{"compound": "BaIn₂O₄", "space_group": "P2₁/c", "system": "copper in an interstitial position (Cuᵢ)", "method": "the study of a defect in DD-RSH-CAM (with r2SCAN's lattice and size correction)", "defect's deepest level by DD-RSH-CAM, from the nearer band edge [eV]": 1.16}
{"compound": "CaLa₂S₄", "space_group": "I4̄2d", "system": "sulfur vacancy (V_S)", "method": "the study of a defect in DD-RSH-CAM (with r2SCAN's lattice and size correction)", "defect's deepest level by DD-RSH-CAM, from the nearer band edge [eV]": 1.04, "anion vacancy's donor level below the conduction-band bottom, by DD-RSH-CAM [eV]": 0.53}
{"compound": "Ba6ZrO8", "space_group": "Fm-3m", "system": "Hf on Ba's site", "method": "the study of a defect in DD-RSH-CAM (with r2SCAN's lattice and size correction)", "defect's deepest level by DD-RSH-CAM, from the nearer band edge [eV]": 0.64}
{"compound": "Ba₅Au₂O₈", "space_group": "I4/mmm", "system": "oxygen vacancy (V_O)", "method": "the study of a defect in DD-RSH-CAM (with r2SCAN+rVV10's lattice and size correction)", "defect's deepest level by DD-RSH-CAM, from the nearer band edge [eV]": 2.02, "anion vacancy's donor level below the conduction-band bottom, by DD-RSH-CAM [eV]": 2.02}